First-principles data

DFT-r2SCAN predicts that CsFeSnS3 (Fmm2) has a mean atomic volume of 28.5 Å³/atom.

DFT-PBE gives cubic perovskite MgKF<sub>3</sub> an E<sub>form</sub> of -3.27 eV atom⁻¹.

DFT-r2SCAN gives TaTlF<sub>6</sub> (P312, #149) a calculated electronic band gap of 5.41 eV.

DFT-r2SCAN gives ReCoBe4 (F-43m) a mean atomic volume of 9.1 Å³/atom.